formula  case  functional  remark  result
neutral Ne atom interacting with a neutral Xe atom in vacuum  state: lowest found, energy reference: free atoms  scalar-relativistic r2SCAN  this method missed its lab check on noble gases' repulsion below 80 eV  interaction energy at a separation of 0.5 Å 1050.1 eV; interaction energy at a separation of 0.6 Å 613.1 eV; interaction energy at a separation of 0.7 Å 383.5 eV; interaction energy at a separation of 0.8 Å 241.4 eV; interaction energy at a separation of 0.9 Å 151.0 eV; interaction energy at a separation of 1 Å 95.72 eV
neutral Ne atom interacting with a neutral Lu atom in vacuum  state: lowest found, energy reference: free atoms  scalar-relativistic Hartree-Fock  not checked against measurements  interaction energy at a separation of 2 Å 1.512 eV; interaction energy at a separation of 2.2 Å 0.896 eV; interaction energy at a separation of 2.4 Å 0.603 eV; interaction energy at a separation of 2.6 Å 0.401 eV; interaction energy at a separation of 2.8 Å 0.264 eV; interaction energy at a separation of 3 Å 0.171 eV
an isolated pair of neutral Tc and Hg atoms  lowest electronic state found, relative to the separate atoms  scalar-relativistic CCSD(T)  not checked against measurements  interaction energy at a separation of 2.6 Å 0.360 eV
an isolated pair of neutral Ag and Te atoms  lowest electronic state found, relative to the separate atoms  scalar-relativistic Hartree-Fock  not checked against measurements  interaction energy at a separation of 0.35 Å 9145.8 eV; interaction energy at a separation of 0.4 Å 6346.3 eV; interaction energy at a separation of 0.45 Å 4609.2 eV; interaction energy at a separation of 0.5 Å 3437.2 eV; interaction energy at a separation of 0.6 Å 1961.5 eV; interaction energy at a separation of 0.7 Å 1137.6 eV
isolated neutral Rb–Rb diatomic system  state: lowest found, energy reference: free atoms  scalar-relativistic MP2  not checked against measurements  interaction energy at a separation of 0.7 Å 693.0 eV; interaction energy at a separation of 0.8 Å 439.1 eV; interaction energy at a separation of 0.9 Å 293.5 eV; interaction energy at a separation of 1 Å 201.9 eV; interaction energy at a separation of 1.1 Å 141.2 eV; interaction energy at a separation of 1.2 Å 100.6 eV
neutral Li atom interacting with a neutral Cl atom in vacuum  state: lowest found, energy reference: free atoms  scalar-relativistic MP2  not checked against measurements  interaction energy at a separation of 0.125 Å 2809.9 eV; interaction energy at a separation of 0.15 Å 2084.8 eV; interaction energy at a separation of 0.2 Å 1279.1 eV; interaction energy at a separation of 0.25 Å 857.1 eV; interaction energy at a separation of 0.3 Å 598.2 eV; interaction energy at a separation of 0.35 Å 425.2 eV
neutral Be atom interacting with a neutral Ca atom in vacuum  state: lowest found, energy reference: free atoms  scalar-relativistic LDA  not checked against measurements  interaction energy at a separation of 0.7 Å 98.50 eV; interaction energy at a separation of 0.8 Å 63.68 eV; interaction energy at a separation of 0.9 Å 40.83 eV; interaction energy at a separation of 1 Å 26.36 eV; interaction energy at a separation of 1.1 Å 17.42 eV; interaction energy at a separation of 1.2 Å 11.94 eV
an isolated pair of neutral Be and Si atoms  lowest electronic state found, relative to the separate atoms  scalar-relativistic MP2  not checked against measurements  interaction energy at a separation of 1.2 Å 11.38 eV; interaction energy at a separation of 1.3 Å 7.613 eV; interaction energy at a separation of 1.4 Å 4.866 eV; interaction energy at a separation of 1.5 Å 2.924 eV; interaction energy at a separation of 1.6 Å 1.344 eV; interaction energy at a separation of 1.8 Å -0.311 eV
neutral Mn atom interacting with a neutral I atom in vacuum  state: lowest found, energy reference: free atoms  scalar-relativistic Hartree-Fock  not checked against measurements  interaction energy at a separation of 2.2 Å -0.754 eV
neutral Kr atom interacting with a neutral Bi atom in vacuum  state: lowest found, energy reference: free atoms  scalar-relativistic r2SCAN  not checked against measurements; lacks spin-orbit coupling, which matters here  interaction energy at a separation of 3 Å 0.533 eV; interaction energy at a separation of 3.25 Å 0.238 eV; interaction energy at a separation of 3.5 Å 0.097 eV; interaction energy at a separation of 3.75 Å 0.032 eV
an isolated pair of neutral O and Na atoms  lowest electronic state found, relative to the separate atoms  scalar-relativistic r2SCAN  not checked against measurements  interaction energy at a separation of 1.3 Å 4.073 eV; interaction energy at a separation of 1.4 Å 1.300 eV; interaction energy at a separation of 1.5 Å -0.446 eV; interaction energy at a separation of 1.6 Å -1.506 eV
neutral S atom interacting with a neutral V atom in vacuum  state: lowest found, energy reference: free atoms  scalar-relativistic ωB97M-V  not checked against measurements  interaction energy at a separation of 1.1 Å 41.68 eV; interaction energy at a separation of 1.2 Å 26.33 eV; interaction energy at a separation of 1.3 Å 15.52 eV; interaction energy at a separation of 1.4 Å 8.183 eV; interaction energy at a separation of 1.5 Å 3.344 eV; interaction energy at a separation of 1.6 Å 0.195 eV
neutral B atom interacting with a neutral Xe atom in vacuum  state: lowest found, energy reference: free atoms  scalar-relativistic MP2  not checked against measurements  interaction energy at a separation of 1.2 Å 31.35 eV; interaction energy at a separation of 1.3 Å 21.16 eV; interaction energy at a separation of 1.4 Å 14.31 eV; interaction energy at a separation of 1.5 Å 9.748 eV; interaction energy at a separation of 1.6 Å 6.712 eV; interaction energy at a separation of 1.8 Å 3.318 eV
an isolated pair of neutral Be and Y atoms  lowest electronic state found, relative to the separate atoms  scalar-relativistic CCSD(T)  not checked against measurements  interaction energy at a separation of 2.2 Å 0.420 eV; interaction energy at a separation of 2.4 Å 0.119 eV
neutral Ga atom interacting with a neutral Pt atom in vacuum  state: lowest found, energy reference: free atoms  scalar-relativistic LDA  not checked against measurements; lacks spin-orbit coupling, which matters here  interaction energy at a separation of 1.6 Å 5.484 eV; interaction energy at a separation of 1.8 Å -1.771 eV; interaction energy at a separation of 2 Å -4.307 eV
neutral Ru atom interacting with a neutral I atom in vacuum  state: lowest found, energy reference: free atoms  scalar-relativistic Hartree-Fock  not checked against measurements  interaction energy at a separation of 0.8 Å 663.5 eV; interaction energy at a separation of 0.9 Å 422.0 eV; interaction energy at a separation of 1 Å 275.1 eV; interaction energy at a separation of 1.1 Å 181.6 eV; interaction energy at a separation of 1.2 Å 120.6 eV; interaction energy at a separation of 1.3 Å 79.92 eV
neutral Mg atom interacting with a neutral K atom in vacuum  state: lowest found, energy reference: free atoms  scalar-relativistic PBE0  not checked against measurements  interaction energy at a separation of 2.6 Å 0.981 eV; interaction energy at a separation of 2.8 Å 0.521 eV; interaction energy at a separation of 3 Å 0.219 eV; interaction energy at a separation of 3.25 Å -0.002 eV; interaction energy at a separation of 3.5 Å -0.111 eV
neutral N atom interacting with a neutral V atom in vacuum  state: lowest found, energy reference: free atoms  scalar-relativistic Hartree-Fock  not checked against measurements  interaction energy at a separation of 0.1 Å 11630.8 eV; interaction energy at a separation of 0.125 Å 8139.5 eV; interaction energy at a separation of 0.15 Å 5967.7 eV; interaction energy at a separation of 0.2 Å 3462.5 eV; interaction energy at a separation of 0.25 Å 2152.3 eV; interaction energy at a separation of 0.3 Å 1420.4 eV
neutral Cr atom interacting with a neutral Ru atom in vacuum  state: lowest found, energy reference: free atoms  scalar-relativistic LDA  not checked against measurements  interaction energy at a separation of 0.6 Å 963.6 eV; interaction energy at a separation of 0.7 Å 523.9 eV; interaction energy at a separation of 0.8 Å 289.8 eV; interaction energy at a separation of 0.9 Å 165.2 eV; interaction energy at a separation of 1 Å 95.24 eV; interaction energy at a separation of 1.1 Å 53.92 eV
neutral F atom interacting with a neutral Ne atom in vacuum  state: lowest found, energy reference: free atoms  scalar-relativistic Hartree-Fock  not checked against measurements  interaction energy at a separation of 0.7 Å 74.33 eV; interaction energy at a separation of 0.8 Å 45.49 eV; interaction energy at a separation of 0.9 Å 30.40 eV; interaction energy at a separation of 1 Å 22.47 eV; interaction energy at a separation of 1.1 Å 16.71 eV; interaction energy at a separation of 1.2 Å 10.70 eV
an isolated pair of neutral H and In atoms  lowest electronic state found, relative to the separate atoms  scalar-relativistic MP2  not checked against measurements  interaction energy at a separation of 0.05 Å 9181.0 eV; interaction energy at a separation of 0.07 Å 5733.3 eV; interaction energy at a separation of 0.1 Å 3332.9 eV; interaction energy at a separation of 0.125 Å 2302.7 eV; interaction energy at a separation of 0.15 Å 1675.0 eV; interaction energy at a separation of 0.2 Å 993.4 eV
neutral As atom interacting with a neutral I atom in vacuum  state: lowest found, energy reference: free atoms  scalar-relativistic ωB97M-V  not checked against measurements  interaction energy at a separation of 2.2 Å -1.536 eV; interaction energy at a separation of 2.4 Å -2.214 eV
neutral Pt atom interacting with a neutral Bi atom in vacuum  state: lowest found, energy reference: free atoms  scalar-relativistic ωB97M-V  not checked against measurements; lacks spin-orbit coupling, which matters here  interaction energy at a separation of 2 Å 0.950 eV; interaction energy at a separation of 2.2 Å -1.790 eV; interaction energy at a separation of 2.4 Å -2.392 eV
neutral Ge atom interacting with a neutral Ag atom in vacuum  state: lowest found, energy reference: free atoms  scalar-relativistic LDA  not checked against measurements  interaction energy at a separation of 1.3 Å 38.63 eV; interaction energy at a separation of 1.4 Å 23.32 eV; interaction energy at a separation of 1.5 Å 13.62 eV; interaction energy at a separation of 1.6 Å 7.435 eV; interaction energy at a separation of 1.8 Å 0.966 eV; interaction energy at a separation of 2 Å -1.590 eV
neutral Ge atom interacting with a neutral Zr atom in vacuum  state: lowest found, energy reference: free atoms  scalar-relativistic ωB97M-V  not checked against measurements  interaction energy at a separation of 1.3 Å 41.95 eV; interaction energy at a separation of 1.4 Å 27.07 eV; interaction energy at a separation of 1.5 Å 17.13 eV; interaction energy at a separation of 1.6 Å 10.44 eV; interaction energy at a separation of 1.8 Å 2.803 eV; interaction energy at a separation of 2 Å -0.521 eV
an isolated pair of neutral S and Ir atoms  lowest electronic state found, relative to the separate atoms  scalar-relativistic PBE0  not checked against measurements; lacks spin-orbit coupling, which matters here  interaction energy at a separation of 1 Å 124.1 eV; interaction energy at a separation of 1.1 Å 75.42 eV; interaction energy at a separation of 1.2 Å 44.87 eV; interaction energy at a separation of 1.3 Å 25.66 eV; interaction energy at a separation of 1.4 Å 13.53 eV; interaction energy at a separation of 1.5 Å 5.879 eV
an isolated pair of neutral C and Mn atoms  lowest electronic state found, relative to the separate atoms  scalar-relativistic PBE0  not checked against measurements  interaction energy at a separation of 1.4 Å -2.163 eV
neutral C atom interacting with a neutral Al atom in vacuum  state: lowest found, energy reference: free atoms  scalar-relativistic r2SCAN  not checked against measurements  interaction energy at a separation of 0.7 Å 81.31 eV; interaction energy at a separation of 0.8 Å 52.58 eV; interaction energy at a separation of 0.9 Å 34.99 eV; interaction energy at a separation of 1 Å 23.11 eV; interaction energy at a separation of 1.1 Å 14.69 eV; interaction energy at a separation of 1.2 Å 8.820 eV
neutral Na atom interacting with a neutral Mn atom in vacuum  state: lowest found, energy reference: free atoms  scalar-relativistic ωB97M-V  not checked against measurements  interaction energy at a separation of 0.45 Å 777.3 eV; interaction energy at a separation of 0.5 Å 562.5 eV; interaction energy at a separation of 0.6 Å 318.6 eV; interaction energy at a separation of 0.7 Å 197.8 eV; interaction energy at a separation of 0.8 Å 129.6 eV; interaction energy at a separation of 0.9 Å 85.46 eV
neutral Rh atom interacting with a neutral Cd atom in vacuum  state: lowest found, energy reference: free atoms  scalar-relativistic MP2  not checked against measurements  interaction energy at a separation of 1.5 Å 26.68 eV; interaction energy at a separation of 1.6 Å 16.88 eV; interaction energy at a separation of 1.8 Å 6.188 eV; interaction energy at a separation of 2 Å 1.406 eV; interaction energy at a separation of 2.2 Å -0.407 eV; interaction energy at a separation of 2.4 Å -0.889 eV
neutral W atom interacting with a neutral Pb atom in vacuum  state: lowest found, energy reference: free atoms  scalar-relativistic Hartree-Fock  not checked against measurements; lacks spin-orbit coupling, which matters here  interaction energy at a separation of 2 Å 6.574 eV; interaction energy at a separation of 2.2 Å 2.742 eV; interaction energy at a separation of 2.4 Å 1.012 eV; interaction energy at a separation of 2.6 Å 0.164 eV
an isolated pair of neutral Rh and Ta atoms  lowest electronic state found, relative to the separate atoms  scalar-relativistic CCSD(T)  not checked against measurements; less sure, as one determinant describes the pair poorly  interaction energy at a separation of 0.8 Å 632.8 eV